{"formula": "Se3TeW2", "sg": "C2/m", "xc": "r²SCAN+D3(BJ)", "hole eff. mass (directional harmonic avg.) [m_e]": 0.953}
{"formula": "Mo2S3Se", "sg": "Pm", "case": "2D form, 2 layers", "xc": "LDA", "hole eff. mass (directional harmonic avg.) [m_e]": 0.897}
{"formula": "MgCdS2O8", "sg": "Amm2", "xc": "r2SCAN", "remark": "doubtful", "hole eff. mass (directional harmonic avg.) [m_e]": 2.959}
{"formula": "scandium aluminum indium nitride Sc4AlInN6", "sg": "Cm", "xc": "PBE", "hole eff. mass (directional harmonic avg.) [m_e]": 0.455, "ΔH_mix relative to Sc2AlN3 (C2/m) and Sc2InN3 (C2/m) [meV per atom]": 5.638}
{"formula": "Ge2O8SnZr", "sg": "P-1", "xc": "vdW-DF-cx", "remark": "doubtful", "hole eff. mass (directional harmonic avg.) [m_e]": 2.931}
{"formula": "cesium potassium sulfide CsK3S6", "sg": "Cm", "xc": "PBEsol", "hole eff. mass (directional harmonic avg.) [m_e]": 2.664}
{"formula": "I-Cu2S4W", "case": "2D form, 2 layers", "xc": "PBE+D3(BJ)", "hole eff. mass (directional harmonic avg.) [m_e]": 0.756}
{"formula": "As3Ga4In2P3", "sg": "Cm", "xc": "PBEsol", "hole eff. mass (directional harmonic avg.) [m_e]": 0.121, "ΔH_mix relative to In2PAs (P3m1) and Ga2PAs (P3m1) [meV per atom]": 3.882}
{"formula": "zinc cadmium rhodium oxide ZnCdRh4O8", "sg": "F-43m", "xc": "PBEsol+U", "remark": "doubtful", "hole eff. mass (directional harmonic avg.) [m_e]": 2.092}
{"formula": "Al6N5P", "sg": "Cm", "xc": "PBEsol", "hole eff. mass (directional harmonic avg.) [m_e]": 0.737}
{"formula": "cubic AgCl6K2Sb", "xc": "PBEsol+D3", "hole eff. mass (directional harmonic avg.) [m_e]": 0.321}
{"formula": "SSeSn", "sg": "P2_1/m", "xc": "LDA", "hole eff. mass (directional harmonic avg.) [m_e]": 0.479}
{"formula": "kawazulite (Bi2SeTe2)", "case": "2D form, 2 layers", "xc": "r2SCAN", "hole eff. mass (directional harmonic avg.) [m_e]": 0.576}
{"formula": "Ga2SeTe", "sg": "P6_3mc", "case": "2D form, 1 layer", "xc": "PBE+D3(BJ)", "hole eff. mass (directional harmonic avg.) [m_e]": 0.191}
{"formula": "PtS2Se2Sn", "sg": "Pm", "xc": "PBE+D3(BJ)", "remark": "doubtful: the gap is so narrow that the bands may be inverted", "hole eff. mass (directional harmonic avg.) [m_e]": 0.298}
{"formula": "indium gallium sulfide InGaS2", "sg": "R3m", "xc": "LDA", "hole eff. mass (directional harmonic avg.) [m_e]": 0.266}